Relaxed structures from a DFT study of an O vacancy near the interface of Al2SiO5 on GaN(0001)

They can include metastable forms and reference structures, such as a clean host or a free molecule. Learned potentials proposed many of the starting structures, and made any amorphous part.

A periodic cell (Al30Ga75H4N75O75Si15, charge +2), relaxed in r2SCAN:
274
Lattice="11.4785 0 0 -0.4415 11.47 0 0.5053 -0.5656 23.5528" pbc="T T T"
N 3.587 0.92 0.031
N 0.998 10.129 0.034
N 0.468 1.657 0.058
N 2.697 3.961 0.084
N 8.07 5.549 0.069
N 10.284 7.837 0.052
N 7.245 8.604 0.057
N 9.383 10.865 0.079
Ga 8.459 0.713 0.505
Ga 5.384 1.492 0.487
Ga 7.568 3.731 0.55
Ga 4.508 4.511 0.58
Ga 1.417 5.296 0.62
Ga 9.874 6.001 0.611
Ga 6.704 6.828 0.645
Ga 3.632 7.534 0.561
Ga 0.59 8.322 0.646
Ga 5.853 9.831 0.573
Ga 2.812 10.557 0.602
Ga 2.243 2.189 0.691
Ga 10.69 2.998 0.652
Ga 8.948 9.076 0.731
Ga -0.329 11.373 0.719
N 8.469 0.684 2.486
N 5.397 1.445 2.474
N 7.596 3.741 2.518
N 3.613 7.562 2.546
N 5.846 9.88 2.535
N 2.289 2.192 2.617
N 10.687 2.98 2.597
N 4.51 4.5 2.553
N 1.422 5.299 2.576
N 9.823 6.04 2.569
N 6.722 6.812 2.596
N 0.56 8.332 2.585
N 8.948 9.099 2.648
N 2.754 10.618 2.562
N -0.349 11.376 2.639
Ga 6.713 0.187 3.173
Ga 3.644 0.927 3.195
Ga 0.524 1.699 3.249
Ga 8.907 2.464 3.175
Ga 5.831 3.227 3.161
Ga 2.745 4.001 3.186
Ga 11.138 4.769 3.215
Ga 8.047 5.526 3.185
Ga 4.944 6.289 3.178
Ga 1.877 7.063 3.236
Ga 10.274 7.816 3.237
Ga 7.157 8.598 3.215
Ga 4.079 9.344 3.183
Ga 1 10.113 3.239
Ga 9.348 10.897 3.234
N 6.718 0.179 5.142
N 8.918 2.46 5.139
N 5.832 3.23 5.128
N 8.047 5.532 5.147
N 4.94 6.298 5.144
N 3.629 0.936 5.161
N 0.528 1.698 5.199
N 2.733 3.998 5.152
N 11.134 4.767 5.168
N 1.861 7.071 5.189
N 10.264 7.835 5.191
N 7.152 8.601 5.174
N 4.069 9.359 5.152
N 0.982 10.126 5.193
N 9.357 10.893 5.188
Ga 11.565 -0.086 5.833
Ga 8.473 0.69 5.809
Ga 5.394 1.45 5.776
Ga 2.301 2.215 5.793
Ga 10.68 2.983 5.785
Ga 7.6 3.744 5.757
Ga 4.503 4.511 5.753
Ga 1.421 5.28 5.791
Ga 9.813 6.046 5.787
Ga 6.708 6.806 5.764
Ga 3.634 7.582 5.795
Ga 0.548 8.351 5.836
Ga 8.92 9.102 5.81
Ga 5.823 9.87 5.804
Ga 2.75 10.623 5.818
N 5.389 1.45 7.735
N 10.684 2.989 7.746
N 7.608 3.748 7.718
N 4.494 4.511 7.718
N 9.82 6.058 7.745
N 6.698 6.807 7.726
N 11.551 -0.088 7.81
N 8.477 0.686 7.778
N 2.287 2.216 7.769
N 1.418 5.292 7.753
N 3.631 7.591 7.758
N 0.559 8.375 7.803
N 8.918 9.095 7.778
N 5.809 9.867 7.777
N 2.739 10.626 7.795
Ga 5.834 3.245 8.311
Ga 8.042 5.547 8.314
Ga 4.931 6.293 8.343
Ga 6.705 0.177 8.389
Ga 3.627 0.942 8.379
Ga 0.507 1.707 8.386
Ga 8.927 2.479 8.373
Ga 2.733 4.013 8.356
Ga 11.132 4.771 8.362
Ga 1.876 7.074 8.385
Ga 10.273 7.84 8.393
Ga 7.142 8.584 8.381
Ga 9.338 10.867 8.441
Ga 4.051 9.354 8.457
Ga 0.983 10.159 8.482
N 3.62 0.961 10.338
N 8.936 2.495 10.346
N 5.842 3.253 10.257
N 11.138 4.776 10.33
N 8.046 5.573 10.264
N 4.902 6.263 10.317
N 1.895 7.07 10.343
N 7.119 8.559 10.338
N 6.692 0.181 10.358
N 0.48 1.711 10.365
N 2.718 4.021 10.351
N 10.325 7.837 10.353
N 9.289 10.847 10.441
N 4.03 9.336 10.468
N 0.976 10.216 10.508
Ga 5.384 1.471 10.895
Ga 2.26 2.218 10.852
Ga 7.601 3.803 10.86
Ga 4.506 4.464 10.882
Ga 1.407 5.318 10.944
Ga 9.806 6.067 10.876
Ga 6.669 6.776 10.87
Ga 8.437 0.725 10.972
Ga 10.681 3.02 10.983
Ga 3.628 7.528 11.031
Ga 0.607 8.367 10.99
Ga 8.896 9.009 11.036
Ga 5.832 9.858 11.012
Ga 11.464 -0.045 11.059
Ga 2.789 10.687 11.156
H 8.919 8.537 12.506
O 5.435 1.887 12.735
O 2.243 2.247 12.745
O 7.579 3.847 12.71
O 9.677 5.721 12.73
O 6.436 6.181 12.678
O 1.272 8.373 12.733
O 8.279 1.077 12.845
O 1.132 5.566 12.83
O 5.83 9.786 12.801
O 11.05 0.446 12.894
O 11.083 3.214 12.904
O 4.446 4.295 12.916
O 3.315 11.155 12.901
O 3.763 6.823 12.988
Al 7.076 2.285 13.396
Al 3.902 2.506 13.431
Al 11.088 4.908 13.443
Al 0.599 1.835 13.519
Si 5.001 5.781 13.488
Al 8.057 5.474 13.573
Al 9.475 0.226 13.891
Al 2.226 6.433 13.966
O 8.138 10.107 14
Si 0.749 8.936 14.162
Si 6.454 9.982 14.246
O 10.649 8.962 14.336
Si 3.325 -0.218 14.435
O 1.462 10.391 14.411
O 8.137 7.092 14.606
Al 8.987 8.684 14.73
O 3.546 1.471 14.874
O 8.638 4.524 14.944
O 6.852 2.525 15.036
O 5.578 5.864 14.971
O 6.484 -0.186 15.086
O 2.878 5.267 15.061
O 1.245 7.589 15.072
O 0.829 1.561 15.165
O 11.157 5.276 15.216
O 6.077 8.718 15.181
O 9.679 0.798 15.473
Al 6.618 7.141 15.575
O 3.575 10.585 15.789
Si 9.751 4.743 16.013
Al 0.164 6.718 16.404
O 8.755 9.173 16.366
Al 5.688 -0.309 16.636
Al 0.966 0.678 16.587
Si 6.634 2.474 16.577
Al 3.488 2.223 16.834
O 10.153 3.345 16.779
Al 2.817 4.946 16.771
O 0.669 10.428 16.784
O 5.27 1.553 16.889
O 1.834 3.333 16.944
O 9.696 6.091 16.942
Al 9.476 1.382 17.045
O 6.701 3.923 17.236
O 2.578 0.82 17.411
O 1.501 6.057 17.364
O 6.735 6.85 17.383
Al 2.705 10.568 17.405
O 7.727 1.569 17.462
O 4.074 3.822 17.537
O 11.199 8.02 17.483
O 3.925 6.643 17.585
Al 0.265 3.184 17.667
O 6.613 10.175 17.678
Si 8.203 9.694 17.753
O 11.292 1.351 17.872
Si 0.4 9.352 17.967
O 2.059 9 18.134
O 9.4 -0.309 18.201
Al 8.545 6.718 18.224
O 4.278 10.759 18.17
Si 5.351 6.917 18.373
Al 2.413 7.233 18.383
Al 5.563 4.06 18.532
O 8.41 8.413 18.753
O 11.318 4.085 19.086
O 5.155 8.31 19.129
Al 5.538 10.06 19.173
O 11.274 10.161 19.193
Al 10.76 0.107 19.261
O 9.16 2.526 19.294
O 8.832 5.294 19.256
Al 7.528 1.73 19.36
O 5.532 5.627 19.357
O 6.158 2.791 19.599
Si 9.769 4.047 19.603
O 7.117 0.066 19.947
O 2.081 6.925 20.001
O 10.673 0.884 20.895
O 5.363 9.995 21.042
O 10.126 3.759 21.229
O 1.745 -0.389 21.29
O 7.683 2.015 21.286
O 1.411 2.556 21.3
O 2.335 4.712 21.295
O 9.387 7.296 21.278
O 8.052 9.838 21.325
O 4.597 2.574 21.404
O 6.638 4.478 21.447
O 0.273 6.004 21.442
O 4.075 6.665 21.433
O 6.354 7.508 21.365
O 0.242 8.627 21.439
O 2.929 9.007 21.351
Si 6.22 2.925 21.491
Si 2.436 6.343 21.46
Si 6.761 10.777 21.466
Al 9.442 2.113 21.573
Al 0.461 4.218 21.57
Al 5.684 5.899 21.576
Al 4.612 8.442 21.578
Al 7.939 8.131 21.717
Al 0.835 0.976 21.756
Al 3.047 3.188 21.792
Si 10.874 7.299 21.845
Si 1.524 9.575 21.81
H 4.038 0.357 22.563
H 8.54 5.004 22.601
H 9.892 10.22 22.613
N 7.179 -0.347 23.236
N 2.329 6.519 23.344
N 9.463 1.924 23.445
N 6.318 2.689 23.395
N 11.686 4.163 23.504
N 5.478 5.723 23.544
N 4.629 8.736 23.508

A periodic cell (Al30Ga75H4N75O75Si15), relaxed in r2SCAN:
274
Lattice="11.4785 0 0 -0.4415 11.47 0 0.5053 -0.5656 23.5528" pbc="T T T"
N 3.568 0.918 0.027
N 7.214 8.59 0.043
N 0.98 10.133 0.037
N 0.444 1.661 0.068
N 2.664 3.962 0.073
N 8.04 5.548 0.091
N 10.265 7.841 0.066
N 9.362 10.863 0.081
Ga 8.439 0.714 0.508
Ga 5.366 1.484 0.497
Ga 3.611 7.524 0.524
Ga 10.659 3.01 0.638
Ga 7.538 3.729 0.556
Ga 4.473 4.512 0.581
Ga 1.384 5.294 0.61
Ga 9.852 5.994 0.602
Ga 6.662 6.817 0.626
Ga 5.827 9.821 0.558
Ga 2.804 10.548 0.585
Ga 2.223 2.191 0.684
Ga 0.572 8.324 0.651
Ga 8.913 9.071 0.722
Ga -0.349 11.372 0.718
N 8.454 0.684 2.486
N 5.382 1.442 2.478
N 7.577 3.738 2.52
N 3.6 7.559 2.525
N 5.83 9.877 2.524
N 2.745 10.616 2.549
N 2.277 2.192 2.609
N 10.67 2.981 2.586
N 4.489 4.497 2.551
N 1.408 5.295 2.569
N 9.808 6.037 2.563
N 6.7 6.808 2.583
N 0.548 8.332 2.585
N 8.928 9.096 2.638
N -0.361 11.376 2.634
Ga 6.698 0.182 3.17
Ga 3.629 0.924 3.192
Ga 0.511 1.703 3.241
Ga 8.893 2.467 3.172
Ga 5.813 3.228 3.163
Ga 2.73 3.999 3.19
Ga 11.126 4.768 3.208
Ga 8.028 5.526 3.178
Ga 4.925 6.287 3.173
Ga 1.87 7.059 3.226
Ga 10.259 7.813 3.224
Ga 7.137 8.59 3.204
Ga 4.065 9.336 3.172
Ga 0.992 10.114 3.23
Ga 9.335 10.894 3.222
N 6.709 0.183 5.134
N 8.912 2.467 5.13
N 5.821 3.235 5.123
N 2.732 3.994 5.15
N 8.036 5.529 5.138
N 4.934 6.294 5.134
N 4.063 9.353 5.138
N 3.622 0.937 5.152
N 0.528 1.702 5.187
N 11.134 4.763 5.155
N 1.861 7.066 5.174
N 10.258 7.832 5.172
N 7.143 8.596 5.157
N 0.981 10.127 5.178
N 9.353 10.894 5.167
Ga 11.563 -0.083 5.818
Ga 8.473 0.693 5.792
Ga 5.384 1.46 5.776
Ga 2.3 2.216 5.805
Ga 10.677 2.983 5.782
Ga 7.587 3.741 5.763
Ga 4.498 4.514 5.772
Ga 1.422 5.276 5.792
Ga 9.807 6.039 5.77
Ga 6.697 6.803 5.768
Ga 3.634 7.574 5.799
Ga 0.548 8.346 5.817
Ga 8.913 9.102 5.787
Ga 5.817 9.867 5.793
Ga 2.751 10.623 5.811
N 8.492 0.694 7.744
N 5.383 1.472 7.726
N 10.691 2.987 7.733
N 7.596 3.741 7.719
N 4.495 4.521 7.728
N 1.431 5.285 7.741
N 9.825 6.043 7.712
N 6.696 6.803 7.72
N 3.641 7.578 7.749
N 8.92 9.101 7.74
N 11.559 -0.082 7.78
N 2.298 2.217 7.777
N 0.565 8.37 7.769
N 5.816 9.872 7.752
N 2.751 10.628 7.774
Ga 6.713 0.199 8.344
Ga 8.046 5.542 8.307
Ga 10.268 7.832 8.341
Ga 3.638 0.937 8.398
Ga 0.516 1.708 8.388
Ga 8.933 2.482 8.371
Ga 5.818 3.26 8.361
Ga 2.746 4.017 8.398
Ga 11.149 4.768 8.356
Ga 4.937 6.291 8.407
Ga 1.883 7.069 8.387
Ga 7.149 8.584 8.365
Ga 4.058 9.342 8.444
Ga 0.99 10.159 8.447
Ga 9.347 10.871 8.416
N 8.072 5.558 10.234
N 6.718 0.223 10.273
N 8.953 2.497 10.335
N 5.817 3.28 10.312
N 11.171 4.767 10.309
N 1.889 7.073 10.32
N 10.304 7.823 10.271
N 7.144 8.572 10.309
N 3.648 0.945 10.361
N 0.499 1.708 10.355
N 2.737 4.021 10.377
N 4.929 6.275 10.37
N 4.053 9.325 10.416
N 0.989 10.212 10.442
N 9.317 10.857 10.399
Ga 7.603 3.804 10.85
Ga 9.834 6.055 10.84
Ga 8.453 0.714 10.947
Ga 5.418 1.474 10.919
Ga 2.283 2.213 10.876
Ga 6.713 6.782 10.904
Ga 0.57 8.364 10.899
Ga 5.846 9.884 10.907
Ga 11.495 -0.054 11.037
Ga 10.703 3.022 10.985
Ga 1.429 5.327 10.97
Ga 8.918 9.017 11
Ga 4.5 4.52 11.058
Ga 3.62 7.537 11.128
Ga 2.803 10.64 11.123
H 9.081 8.629 12.472
O 6 10.28 12.634
O 2.259 2.037 12.746
O 7.609 3.819 12.7
O 9.808 5.691 12.682
O 6.833 6.377 12.684
O 0.943 8.413 12.669
O 8.374 1.052 12.82
O 5.509 1.801 12.79
O 11.112 0.368 12.901
O 11.137 3.176 12.896
O 1.202 5.492 12.878
O 3.579 7.112 12.908
O 3.287 10.814 12.911
O 4.164 4.109 12.958
Al 7.166 2.246 13.402
Al 0.627 1.777 13.529
Al 3.911 2.29 13.503
Al 11.144 4.863 13.501
Al 8.217 5.425 13.501
Al 9.532 0.151 13.867
Al 2.308 6.498 13.885
O 8.196 10.039 13.987
Si 6.503 10.02 14.104
Si 0.649 8.851 14.166
Al 6.349 6.993 14.303
Si 2.886 10.967 14.446
O 1.409 10.247 14.524
Si 4.389 4.5 14.608
O 8.144 7.012 14.601
O 10.597 8.786 14.567
O 5.964 8.61 14.66
O 3.564 1.123 14.809
Al 8.906 8.584 14.839
O 8.841 4.486 14.858
O 5.58 5.535 14.872
O 1.304 7.541 15.005
O 7.251 2.389 15.074
O 2.989 5.313 15.142
O 6.577 -0.318 15.164
O 0.862 1.702 15.191
O 11.208 5.336 15.264
O 9.764 0.728 15.445
O 3.615 10.408 15.849
Si 9.786 4.826 16.056
Al 0.156 6.837 16.352
O 8.627 9.198 16.399
Al 3.871 2.24 16.467
Si 6.83 2.43 16.571
Al 1.17 1.056 16.71
Al 5.276 11.053 16.656
O 5.478 1.48 16.785
Al 9.535 1.171 17.037
O 10.079 3.5 16.962
Al 2.687 4.928 16.97
O 9.674 6.19 16.961
O 0.833 10.761 16.977
O 1.57 3.525 17.109
O 6.68 3.867 17.228
O 2.831 1.078 17.338
O 11.235 8.252 17.293
O 1.46 6.204 17.378
Al 2.712 10.721 17.425
O 4.031 3.783 17.517
O 7.872 1.58 17.558
O 3.883 6.583 17.677
O 6.693 6.779 17.723
Si 8.173 9.645 17.821
O 6.569 10.095 17.756
Al 11.569 3.315 17.893
Si 0.453 9.495 17.944
O 11.261 1.426 17.96
O 2.081 9.091 18.148
O 9.419 -0.347 18.218
Al 8.407 6.726 18.215
O 4.282 10.821 18.22
Al 2.421 7.335 18.406
Al 5.519 4.02 18.523
Si 5.298 6.863 18.507
O 8.461 8.417 18.832
Al 5.474 10.027 19.22
O 11.268 10.163 19.227
Al 10.762 0.104 19.303
O 8.76 5.336 19.299
O 4.964 8.278 19.268
Al 7.513 1.712 19.409
O 11.261 4.135 19.402
O 9.109 2.573 19.547
O 5.336 5.518 19.503
O 6.141 2.767 19.604
Si 9.648 4.128 19.784
O 7.138 0.034 19.952
O 2.048 6.974 20.011
O 10.64 0.886 20.928
O 5.358 10 21.075
O 1.718 -0.367 21.303
O 1.372 2.555 21.292
O 2.3 4.713 21.259
O 9.379 7.27 21.306
O 6.34 7.454 21.327
O 2.912 9.053 21.346
O 7.59 1.927 21.361
O 4.563 2.583 21.412
O 9.986 3.854 21.405
O 8.04 9.817 21.355
Si 6.186 2.904 21.522
Al 0.406 4.228 21.486
O 6.658 4.442 21.477
Al 5.631 5.842 21.487
O 0.302 6.044 21.473
Si 2.371 6.344 21.458
O 4.018 6.663 21.473
Al 4.584 8.418 21.513
O 0.209 8.655 21.459
Si 6.762 10.777 21.482
Al 9.371 2.137 21.558
Al 7.912 8.098 21.697
Al 0.797 0.987 21.774
Al 3.005 3.197 21.78
Si 1.503 9.594 21.813
Si 10.863 7.318 21.865
H 4.025 0.359 22.559
H 8.517 4.987 22.624
H 9.866 10.22 22.615
N 7.164 -0.358 23.254
N 9.429 1.921 23.444
N 6.278 2.685 23.424
N 2.295 6.516 23.353
N 11.666 4.166 23.482
N 5.447 5.704 23.515
N 4.611 8.726 23.481

A periodic cell (Al30Ga75H4N75O75Si15, charge +1, net moment 1 μB), relaxed in r2SCAN:
274
Lattice="11.4785 0 0 -0.4415 11.47 0 0.5053 -0.5656 23.5528" pbc="T T T"
N 3.587 0.908 0.03
N 7.233 8.589 0.039
N 0.991 10.117 0.038
N 0.469 1.645 0.064
N 2.695 3.947 0.091
N 8.075 5.536 0.069
N 10.279 7.828 0.057
N 9.379 10.855 0.077
Ga 8.455 0.701 0.509
Ga 5.385 1.479 0.491
Ga 3.633 7.514 0.544
Ga 7.569 3.723 0.557
Ga 4.511 4.498 0.577
Ga 1.414 5.28 0.63
Ga 9.873 5.991 0.612
Ga 6.694 6.81 0.623
Ga 5.845 9.815 0.564
Ga 2.813 10.54 0.595
Ga 2.245 2.176 0.694
Ga 10.694 2.986 0.663
Ga 0.581 8.313 0.656
Ga 8.934 9.063 0.72
Ga -0.332 11.361 0.72
N 8.472 0.677 2.487
N 5.399 1.438 2.477
N 7.599 3.736 2.521
N 3.617 7.553 2.538
N 5.847 9.872 2.529
N 2.294 2.184 2.619
N 10.694 2.972 2.604
N 4.513 4.491 2.551
N 1.427 5.289 2.583
N 9.827 6.032 2.57
N 6.724 6.803 2.582
N 0.563 8.324 2.591
N 8.947 9.091 2.638
N 2.759 10.61 2.557
N -0.344 11.369 2.638
Ga 6.715 0.178 3.171
Ga 3.648 0.917 3.196
Ga 8.911 2.46 3.174
Ga 5.834 3.222 3.163
Ga 2.752 3.992 3.192
Ga 11.144 4.763 3.219
Ga 8.048 5.522 3.183
Ga 4.947 6.282 3.173
Ga 1.885 7.056 3.237
Ga 10.276 7.81 3.233
Ga 7.157 8.587 3.207
Ga 4.081 9.333 3.179
Ga 1.006 10.107 3.239
Ga 9.352 10.887 3.228
Ga 0.531 1.69 3.253
N 6.724 0.18 5.136
N 8.927 2.464 5.133
N 5.838 3.234 5.125
N 8.054 5.531 5.144
N 4.949 6.296 5.138
N 4.076 9.353 5.147
N 3.636 0.932 5.16
N 0.54 1.695 5.2
N 2.746 3.994 5.154
N 11.148 4.764 5.167
N 1.875 7.068 5.188
N 10.274 7.833 5.184
N 7.16 8.598 5.164
N 0.994 10.123 5.19
N 9.369 10.89 5.176
Ga 11.578 -0.091 5.832
Ga 8.487 0.691 5.792
Ga 5.4 1.456 5.773
Ga 2.314 2.214 5.802
Ga 10.69 2.981 5.783
Ga 7.605 3.742 5.76
Ga 4.513 4.516 5.765
Ga 1.437 5.278 5.796
Ga 9.823 6.044 5.781
Ga 6.713 6.805 5.767
Ga 3.648 7.575 5.806
Ga 0.561 8.347 5.834
Ga 8.929 9.101 5.8
Ga 5.83 9.867 5.796
Ga 2.76 10.619 5.822
N 8.503 0.696 7.747
N 5.395 1.471 7.725
N 10.699 2.99 7.737
N 7.612 3.749 7.718
N 4.506 4.527 7.726
N 9.841 6.057 7.73
N 6.71 6.811 7.723
N 11.572 -0.09 7.803
N 2.304 2.221 7.776
N 1.441 5.293 7.751
N 3.651 7.585 7.764
N 0.577 8.374 7.795
N 8.936 9.102 7.76
N 5.823 9.876 7.76
N 2.753 10.627 7.795
Ga 6.726 0.2 8.345
Ga 5.833 3.263 8.335
Ga 8.059 5.552 8.304
Ga 3.645 0.942 8.384
Ga 0.52 1.707 8.382
Ga 8.941 2.484 8.368
Ga 2.755 4.019 8.379
Ga 11.156 4.771 8.354
Ga 4.953 6.298 8.395
Ga 1.895 7.076 8.401
Ga 10.286 7.842 8.378
Ga 7.159 8.593 8.368
Ga 9.352 10.877 8.428
Ga 4.067 9.349 8.46
Ga 0.999 10.154 8.486
N 8.084 5.575 10.235
N 6.726 0.229 10.279
N 3.645 0.961 10.346
N 8.953 2.507 10.337
N 5.83 3.285 10.287
N 11.175 4.771 10.311
N 1.908 7.079 10.345
N 10.332 7.841 10.328
N 7.15 8.589 10.313
N 0.494 1.707 10.352
N 2.743 4.024 10.369
N 4.95 6.279 10.367
N 4.057 9.339 10.449
N 9.31 10.872 10.412
N 0.996 10.203 10.525
Ga 2.272 2.217 10.848
Ga 7.611 3.819 10.834
Ga 9.843 6.063 10.848
Ga 5.42 1.482 10.883
Ga 6.731 6.801 10.898
Ga 5.858 9.898 10.924
Ga 8.451 0.735 10.969
Ga 10.702 3.024 10.974
Ga 4.512 4.515 10.988
Ga 1.434 5.324 10.955
Ga 0.608 8.354 10.981
Ga 8.919 9.036 11.021
Ga 11.48 -0.047 11.054
Ga 3.653 7.533 11.13
Ga 2.824 10.678 11.146
H 9.017 8.673 12.502
O 5.476 1.835 12.742
O 2.22 2.074 12.729
O 7.565 3.874 12.682
O 9.803 5.697 12.695
O 6.863 6.468 12.694
O 5.931 10.295 12.66
O 8.333 1.116 12.847
O 1.081 8.263 12.81
O 11.058 0.401 12.902
O 11.117 3.178 12.895
O 1.18 5.507 12.858
O 3.6 7.047 12.914
O 3.303 11.053 12.927
O 4.164 4.102 12.973
Al 3.879 2.263 13.429
Al 7.108 2.309 13.391
Al 0.596 1.78 13.517
Al 11.147 4.857 13.477
Al 8.204 5.463 13.491
Al 2.127 6.731 13.77
Al 9.492 0.222 13.908
O 8.13 10.133 14.017
Si 6.446 10.112 14.139
Si 0.624 8.936 14.229
Al 6.426 7.124 14.307
Si 4.336 4.843 14.443
O 10.552 9.034 14.446
O 1.407 10.351 14.416
Si 3.306 -0.348 14.461
O 8.2 7.098 14.61
O 5.966 8.695 14.732
O 5.596 5.692 14.849
Al 8.9 8.702 14.843
O 3.49 1.298 14.879
O 8.732 4.486 14.86
O 6.916 2.489 15.046
O 2.949 5.467 15.085
O 1.167 7.611 15.125
O 6.472 -0.221 15.18
O 0.795 1.598 15.183
O 11.196 5.25 15.251
O 9.69 0.787 15.498
O 3.542 10.476 15.836
Si 9.754 4.744 16.007
O 8.699 9.288 16.424
Al 0.097 6.719 16.454
Al 0.929 0.668 16.576
Si 6.601 2.454 16.573
Al 5.641 -0.333 16.693
Al 3.467 2.242 16.797
O 10.121 3.339 16.785
O 0.675 10.425 16.809
O 5.225 1.544 16.864
O 1.816 3.411 16.88
Al 2.807 4.999 16.925
O 9.686 6.086 16.942
Al 9.44 1.392 17.06
O 6.62 3.897 17.24
O 2.542 0.852 17.399
O 1.474 6.104 17.395
Al 2.646 10.582 17.434
O 7.682 1.551 17.473
O 11.151 8.039 17.514
Al 0.253 3.179 17.623
O 4.018 3.803 17.634
O 3.888 6.555 17.66
O 6.716 6.742 17.731
Si 8.151 9.695 17.835
O 6.533 10.115 17.753
O 11.277 1.348 17.866
Si 0.363 9.358 18
Al 8.437 6.698 18.234
O 2.02 9.013 18.19
O 4.213 10.78 18.223
O 9.327 -0.277 18.273
Al 2.409 7.266 18.436
Si 5.317 6.857 18.502
Al 5.537 4.041 18.585
O 8.433 8.42 18.804
O 11.335 4.053 19.069
O 4.951 8.267 19.233
Al 5.442 10.013 19.216
O 11.242 10.195 19.205
Al 10.724 0.138 19.271
O 9.172 2.495 19.265
O 8.851 5.264 19.254
Al 7.537 1.704 19.368
O 5.338 5.541 19.53
O 6.184 2.782 19.627
Si 9.783 4.02 19.584
O 7.073 0.068 19.978
O 2.06 6.919 20.04
O 10.673 0.883 20.919
O 5.352 9.977 21.071
O 10.143 3.73 21.215
O 1.739 -0.4 21.297
O 7.711 2.005 21.296
O 1.422 2.54 21.305
O 2.323 4.7 21.311
O 9.38 7.275 21.289
O 6.347 7.47 21.33
O 8.04 9.826 21.33
O 4.614 2.603 21.412
O 0.232 8.615 21.442
O 2.921 9.011 21.356
Si 6.249 2.923 21.497
O 6.696 4.467 21.481
Al 5.66 5.851 21.506
O 0.263 5.986 21.459
Si 2.416 6.329 21.492
O 4.046 6.657 21.498
Al 4.598 8.41 21.549
Si 6.751 10.768 21.473
Al 9.454 2.104 21.6
Al 0.461 4.2 21.576
Al 7.924 8.11 21.69
Al 0.836 0.966 21.762
Al 3.052 3.182 21.799
Si 10.865 7.285 21.85
Si 1.514 9.564 21.815
H 4.039 0.344 22.562
H 8.537 4.985 22.601
H 9.887 10.213 22.611
N 7.178 -0.359 23.243
N 6.324 2.672 23.402
N 2.309 6.503 23.367
N 9.467 1.914 23.465
N 11.685 4.147 23.511
N 5.473 5.699 23.527
N 4.625 8.719 23.499
